Computed values

Crystal, System, Method, Remark, Result
Te(tBu)2 adsorbed on bare Cu(111), "molecular adsorbate, areal density 0.67 nm⁻²", vdW-DF2, the same calculation in r2SCAN+rVV10 missed its lab check, "energy of adsorption, negative when adsorption is favorable -0.90 eV"
interstitial In in organosilicate glass (SiCOH) with a CH3/Si ratio of 2/3, "+1 charge state, average over supercells", DFT (r2SCAN), not checked against measurements; the glass is a bond-switching model, barrier to diffuse 10 Å from its lowest-energy site 0.80 eV
amorphous InGaZnO4 of low density (4.75 g/cm³), "In atom (with a share of the trapped electrons; neighbours O at 2.02, 2.03 and 2.12 Å; nearest metal Ga at 2.80 Å; 1.83 Å from the defect) at an O vacancy (charge 0; the missing O was bonded to 2 In and 1 Ga; nearest metals In at 1.7 Å, Ga at 1.7 Å, In at 1.8 Å, Zn at 3.4 Å and In at 3.8 Å)", HSE06 ΔSCF on r2SCAN geometries, not checked against measurements; a learned potential made the glass, "In 3d chemical shift in binding energy, referenced to the average of all In sites in the defect-free film -0.02 eV"
"pyridine adsorbed on diamond(100)-(2×1), with one H on each dimer atom", "molecular adsorbate, areal density 0.99 nm⁻²", RPBE-D3//r2SCAN+rVV10, not checked against measurements, "energy of adsorption, negative when adsorption is favorable -0.38 eV"
H2O2 adsorbed on bare AlN(10-10), "coverage 1.08 per nm², reacted: split into O2 (on Al) and 2 × H (on N), 2 O-H bonds opened", HSE06-D3//r2SCAN+rVV10, not checked against measurements; other products may be lower, energy change on reactive adsorption of the gas-phase molecule (negative if exothermic) -4.28 eV
amorphous oxide with a metal composition of In:Ga:Zn = 3:1:2, "O atom (neighbours Ga at 1.82 Å (which has 4 O), Ga at 1.84 Å (4 O), In at 2.27 Å (6 O)), pristine, quenched model 4, 1 eV broadening, energies calibrated against the measured ZnO peak", LAK with a full core hole on r2SCAN geometries, not checked against measurements; a learned potential made the glass, "σ_peak (O K-edge absorption, 1st of 2 peaks) 1.34 Mb; σ_peak (O K-edge, 2nd of 2 peaks) 0.48 Mb"
the first intermediate in the aqueous cleavage of the B-O bond of B(OH)2-OPO(OH)2 (a cluster model of borophosphosilicate glass) by water (helped by H3PO4), "3 further explicit waters, etchant at 1 mol/L, associative path; at this point: adduct", ωB97M-V/SMD//B3LYP-D4, -, WBI of the B–O bond to the leaving group 0.75; partial charge on the central B from IAO population analysis 0.91 e; leaving-oxygen IAO charge -0.84 e
Cu2O(100) with 5.6 bridging OH per nm² (a model of copper's native oxide), "reaction Ru(cymene)(chd) → C16H21Ru* + H* (by C-H scission; Ru(cymene)(chd) = (1,3-cyclohexadiene)(p-cymene)ruthenium), 1.43 nm² cell", r2SCAN+rVV10, -, transition-state Bader charge of the reacting Cu atom 0.52 e; transition-state Bader charge of the reacting O atom -1.17 e; transition-state Bader charge of the reacting C atom -0.46 e; transition-state Bader charge of the reacting H atom 0.44 e
transition state in the aqueous cleavage of the Ge-H bond of GeH3-H by F⁻, "3 further explicit waters, etchant at 1 mol/L, direct path with no adduct; at this point: Ge-F forms, Ge-H breaks and H transfer", ωB97M-V/SMD//B3LYP-D4, -, WBI of the Ge–H bond to the leaving group 0.23; partial charge on the central Ge from IAO population analysis 0.77 e; leaving-hydrogen IAO charge -0.24 e; Wiberg bond index of the forming Ge–F bond 0.46
gaseous GeCl3(OtBu)⁺, "doublet, cation of: (tert-butoxy)trichlorogermane", ωB97X-D3(BJ), the ion is at best metastable, widest Cl–Ge–O angle 107 deg
O_i near the a-Al2O3/a-InGaZn4O7 interface, "2.3 Å inside a-Al2O3 from interface 2, Al coordination number 3 (q = 0) and 3 (q = -2)", HISS, one site in one model; the defect moves or rebonds away from this site; not converged with the cell's size; the same calculation in HSE06 missed its lab check, effective U for charge state -1 -0.59 eV
Hf2Si2O5N2 glass, "reaction Hf-O + H2O → Hf-OH + H-O of one molecule with one Hf-O bond, cleavage of one 2.02 Å bond selected for a low-lying TS, attacked Hf coordinated to 3 O and 2 N, departing O to 3 Hf at 122° and 133° relative to the cleaved bond", PBE0-D3(BJ) on r2SCAN+rVV10 geometries, a learned potential made the glass, calculated zone-centre energy gap of the cell prior to the molecule's arrival 4.85 eV; calculated Γ-point band gap of the supercell in the pre-reaction complex 4.90 eV
asymmetric 45° (-2 0 1)/(-9 1 2) GB in θ-phase CuAl2, -, DFT (PBEsol), not checked against measurements, excess energy of the grain boundary per unit area 0.49 J/m^2
amorphous Si3N4 with 4.3 NH2 and 4.3 NH per nm², "reaction N-H* + Hf(NO3)4 → N-Hf(NO3)3* + HNO3, 1.16 nm² cell", ωB97M-V//r2SCAN+rVV10, r2SCAN+rVV10 missed its lab check on barriers; crowded by its periodic images; its edge-sharing tetrahedra may be unusually reactive; one patch of a glass that a learned potential made; the slab has a lower form, ΔE‡ (from the adsorbed state) 1.18 eV; E_TS relative to the separated reactants -0.79 eV
"tetragonal P42/nmc HfO2 with La and Mo substituting 6.25% and 3.12% of the cations, respectively", "fully relaxed Hf29La2MoO64 supercell, one special quasi-random structure", r2SCAN+rVV10, "not checked against measurements; the tetragonal cell is distorted, and is tetragonal only on average", K_VRH 207 GPa; G_VRH 71 GPa
gas-phase dissociative electron attachment e⁻ + V(OiPr) → V + OiPr⁻, -, CCSD(T)//ωB97X-D3(BJ), not checked against measurements; a ground state's spin is unsure, 0 K thermochemical threshold energy 2.17 eV